DFT results

In7NP6 (I-4m2) / PET-MAD-S 1.6+D3(BJ) (machine-learned potential) (remark: without LO-TO splitting) / maximum zone-center phonon frequency (no LO-TO splitting) 427 1/cm
Sc4RuCu2Zn (R-3m) / MACE-MPA-0 (machine-learned potential) (remark: without LO-TO splitting) / maximum zone-center phonon frequency (no LO-TO splitting) 216 1/cm
ZnAl2SnO6 (R3) / MACE-MPA-0 (machine-learned potential) (remark: without LO-TO splitting) / maximum zone-center phonon frequency (no LO-TO splitting) 663 1/cm
BaZnGa2Al (I-4m2) / PET-MAD-S 1.6 (machine-learned potential) (remark: without LO-TO splitting) / maximum zone-center phonon frequency (no LO-TO splitting) 255 1/cm